[r²SCAN+rVV10] Sc5Si3 (I4/mcm), (101) surface, 7.1 Å film: computed VBM–CBM gap = 0.0 eV; vs measured: bulk Sc5Si3 (P63/mcm): band gap 0 eV (metallic, no gap)
[HSE06] Hf₂B₃(100) (Cmcm), film thickness 5.2 Å: computed VBM–CBM gap = 0.0 eV